{"compound": "ordered MnSe0.5S0.5", "space_group": "P-6m2, No. 187", "system": "transition: Néel", "method": "r2SCAN linear response", "Curie-Weiss temperature by linear response [K]": -872, "magnon bandwidth by linear response [meV]": 79, "magnon speed by linear response [km/s]": 37.1}
{"compound": "CsPd2AuSe4", "space_group": "C2/m", "method": "HSEsol", "calculated least direct gap [eV]": 1.88, "density [g/cm³]": 6.03}
{"compound": "PdSO4", "space_group": "C2/c", "method": "DFT (r2SCAN)", "volume [Å³/atom]": 14.2}
{"compound": "NaRbB2O4", "space_group": "P2_1/m, No. 11", "method": "r2SCAN+rVV10", "density [g/cm³]": 2.85, "energy above competing phases [meV/atom]": 52, "cohesive energy [eV/atom]": 5.66}
{"compound": "BaB2O4", "space_group": "C2, No. 5", "method": "DFT (r2SCAN)", "bulk modulus [GPa]": 65, "measured": "BaB2O4 (phase not stated): bulk modulus 60.6 GPa"}
{"compound": "ordered Cd0.25Zn0.75Te", "space_group": "P-4m2, No. 115", "method": "DFT (r2SCAN)", "density [g/cm³]": 5.64, "energy above competing phases [meV/atom]": 9, "cohesive energy [eV/atom]": 2.38}
{"compound": "MnKCl3", "space_group": "Pnma, No. 62", "method": "r2SCAN+U", "volume [Å³/atom]": 24.9}
{"compound": "Na3TaS4", "space_group": "R3c", "method": "DFT (PBE)", "bulk modulus [GPa]": 14}
{"compound": "ReCsBr4", "space_group": "P4/mmm, No. 123", "method": "DFT (r2SCAN)", "calculated band gap [eV]": 1.67}
{"compound": "BiCdO2I", "space_group": "Cmcm", "method": "r2SCAN+rVV10", "density [g/cm³]": 7.74, "energy above competing phases [meV/atom]": 29, "cohesive energy [eV/atom]": 3.37}
{"compound": "AuLiI2", "space_group": "P-42m, No. 111", "method": "r2SCAN+rVV10", "net magnetic moment [μB/atom]": 0.00}
{"compound": "FeMnF5", "space_group": "C2, No. 5", "method": "r2SCAN+U", "volume [Å³/atom]": 12.4}